Computed values

compound & space group & case & functional & calculated bandgap [eV] \\
\hline
β-Ge3N4 & P63/m & at 15 GPa & OFR2 & 2.7 \\